Computed values

Sc4MgCo3 (space group P4/mmm)
functional: r2SCAN meta-GGA
elastic stiffness constant C11: 168 GPa
elastic stiffness constant C12: 34.1 GPa
elastic stiffness constant C13: 44.3 GPa
elastic stiffness constant C33: 112 GPa
elastic stiffness constant C44: 57.1 GPa
elastic stiffness constant C66: 47.1 GPa

MnGeF6 (space group Fm-3m)
functional: HSE06 hybrid DFT
computed minimum direct band gap: 4.95 eV

Co8Pd (space group I4/mmm)
functional: r2SCAN meta-GGA
EFG V_zz (Pd): 1.60 ×10²¹ V/m²
EFG asymmetry parameter η at the Pd site: 0.00
modulus of the palladium nuclear quadrupole coupling e²Qq/h: 25.5 MHz
highest ν_NQR(Pd): 7.66 MHz

Li3Pu3TaS8 (space group R-3m)
functional: r2SCAN meta-GGA
intraband plasma frequency: 1.15 eV
RMS Fermi velocity: 1.52 ×10⁵ m/s
λ × ρ_0: 72.2 ×10⁻¹⁶ Ω m²
ω_p,min: 0.49 eV
largest principal value of ω_p: 1.37 eV
product of bulk resistivity and mean free path (ρ_0λ) along the optimal axis: 51.4 ×10⁻¹⁶ Ω m²

Y4PSe2S (space group P2/m)
functional: r2SCAN meta-GGA
heat of formation: -2.11 eV/atom

SrMnGaP (space group P4/nmm)
functional: r2SCAN+rVV10
partial DOS of Sr 4d states at E_F per eV and Sr atom: 0.36
partial DOS of Mn 3d states at E_F per eV and Mn atom: 0.60
partial DOS of Ga 4s states at E_F per eV and Ga atom: 0.050
partial DOS of Ga 4p states at E_F per eV and Ga atom: 0.54
partial DOS of P 3p states at E_F per eV and P atom: 0.029

Sr3In9Ge2 (space group Immm)
functional: r2SCAN meta-GGA
average QTAIM atomic volume of Sr: 21.2 Å³
average QTAIM atomic volume of In: 29.5 Å³
average QTAIM atomic volume of Ge: 27.1 Å³

thiospinel CoRh2S4 (space group Fd-3m)
functional: r2SCAN meta-GGA
net spin moment: 0.00 μ_B/atom

Zr4BiAsP2 (space group P-6m2)
functional: r2SCAN meta-GGA
CIELAB lightness: 76
CIELAB a* (+ red, − green): -1
b*: 4
colour coordinate C* (CIELAB): 4

Hf2N (space group I41/amd)
functional: r2SCAN meta-GGA
bulk resistivity times mean free path along the axis where the product is largest: 17.4 ×10⁻¹⁶ Ω m²

MgGa12Al6 (space group R-3m)
functional: r2SCAN meta-GGA
partial DOS of Ga 4s states at E_F per eV and Ga atom: 0.079
partial DOS of Ga 4p states at E_F per eV and Ga atom: 0.30
partial DOS of Al 3p states at E_F per eV and Al atom: 0.18

Y3RhIr2Al2Sn (space group Amm2)
functional: r2SCAN meta-GGA
reflectance at 450 nm: 53 %
reflectance at 550 nm: 49 %
reflectance at 633 nm: 48 %
reflectance at 650 nm: 51 %

UPdCu4 (space group F-43m)
functional: r2SCAN meta-GGA
density of states at the Fermi level with spin-orbit coupling: 0.58 per eV per atom

Y5As3 (space group P63/mcm)
functional: r2SCAN meta-GGA
⟨q_Bader⟩(Y): 1.34 e
⟨q_Bader⟩(As): -2.09 e

Cs3LiPu2Cl9 (space group P-3m1)
functional: r2SCAN+rVV10
size of the spin moment per plutonium atom with spin-orbit interaction included: 4.87 μ_B
net spin moment with SOC: 10.72 μB per formula unit

Fr3Ag2F9 (space group P-3m1)
functional: r2SCAN meta-GGA
⟨q_Bader⟩(Fr): 0.95 e
⟨q_Bader⟩(Ag): 1.51 e
⟨q_Bader⟩(F): -0.65 e